PBEsol gives HgLi₂SiSe₄ in I4̄2m, tetragonal an elastic constant C13 of 28.54 GPa, an elastic constant C33 of 43.91 GPa, an elastic constant C44 of 13.86 GPa, a Poisson's ratio (Hill average) of 0.333, a longitudinal speed of sound in a polycrystal of 3.380 km/s and a transverse speed of sound in a polycrystal of 1.692 km/s. MS0 predicts that SnPb₆PTe₆ in P1, triclinic (large pair separation) (remark: doubtful: it includes the strain energy of another functional's geometry) has an interaction energy of the pair (negative for attraction) of 0.104 eV. r2SCAN predicts that the (001) surface of cesium tetrabromogallate (CsGaBr₄) in Pnma, orthorhombic (10.0 Å thick film) has an ionization energy of 7.4 eV. HSE12s predicts that a TlCs₂As(010) slab in P2₁/m, monoclinic (9.9 Å thick film) has a calculated band gap of 0.9 eV. PBEsol predicts that an Al₄MgSr(101̄0) slab in P6/mmm, hexagonal (4.0 Å thick film) has a surface energy of 1.1 J/m2. PBEsol gives CaLaNi4Ge2 in P-6m2 a lowest optical phonon at the zone centre (negative if imaginary) of 51.98 cm⁻¹. PBEsol predicts that a neutral Al vacancy in BaSrAl4O8 in P-31m (42-atom cell) has a net spin moment of the cell of 3 μB and a largest spin moment on one atom of 0.609 μB. PBEsol predicts that a Ni₄YAs₂(001) slab in P4₂/mnm, tetragonal (7.5 Å thick film) has a density of states within about 0.2 eV of the Fermi level of 0.935 states/eV per atom. PBEsol predicts that a neutral vacant Cs site (10-fold site) in CdCs₃Cl₅ in I4/mcm, tetragonal (supercell size: 36 atoms) has a net spin moment of the cell of 1 μB and a largest spin moment on one atom of 0.205 μB. r2SCAN predicts that a neutral vacant Ir site in AlIrTaLi in F4̄3m, cubic (supercell size: 32 atoms) has a net spin moment of the cell of 0.998 μB and a largest spin moment on one atom of 0.113 μB. HSE06 predicts that F-site Cl in GaCs₃F₆ in R3̄, rhombohedral (on 1 of 24 sublattice sites) has a lattice constant a of 7.042 Å, a lattice constant c of 16.25 Å, a mean distance from the doped site to its nearest neighbour of 2.455 Å and a change in volume per atom of 3.980 %. HSE06 predicts that a neutral Cd-on-Zn antisite defect in ZnCd₃STe₃ in R3m, rhombohedral (supercell size: 32 atoms) has a mean outward shift of the defect site's first shell of neighbours of 0.120 Å and a largest shift of a host atom of 0.159 Å. r2SCAN gives SiC₂N₄ in Pn3̄m, cubic (remark: doubtful: two programs disagree under PBEsol) a formation energy of -0.3 eV/atom. PBEsol predicts that a neutral vacant O site in CoIrLaO₆ in P312, trigonal (27-atom supercell, referenced to the pure elements) has a formation energy of 2.8 eV. r2SCAN gives In-site Mg (11-fold site) in In₅PdCa in P4/mmm, tetragonal (on 1 of 20 sublattice sites) (remark: doubtful) a density of states within about 0.4 eV of the Fermi level of 0.309 states/eV per atom. r2SCAN predicts that the (010) surface of Mn2Co3Al in Cmmm (17.8 Å film) has a surface energy of 2.7 J/m2. r2SCAN gives a BiScO₃(001) slab in P2₁/c, monoclinic (11.3 Å thick film) an electron affinity of 2.3 eV. HSE06 predicts that SrGeN₂ in P2₁/c, monoclinic has a calculated widest gap near the Fermi level of 3.949 eV and a calculated gap between filled and empty levels of 3.949 eV. BEEF-vdW gives the (001) surface of Zr2BN in Cmcm (6.4 Å film) a work function of 3.6 eV. r2SCAN+rVV10 gives CuAg2Sn3Sb3 in R3 a density of states within about 0.4 eV of the Fermi level of 0.432 states/eV per atom and an energy of mixing from CuSnSb and AgSnSb in the P3m1 structure of 17.97 meV/atom. MS1 predicts that CrHfN in P4/nmm, tetragonal has a density of states within about 0.2 eV of the Fermi level of 0.520 states/eV per atom. PBEsol predicts that GaCd₂CuSe₄ in Pmn2₁, orthorhombic has a formation energy of -0.5 eV/atom. HSE06 gives a TiZr₂N(100) slab in Immm, orthorhombic (4.9 Å thick film) a density of states within about 0.2 eV of the Fermi level of 0.419 states/eV per atom. PBEsol+U gives Co substituting for Mn in Cs2MnF5 in P4/mmm (1 in 4) (remark: not the ground state) a calculated gap between filled and empty levels of 0.862 eV.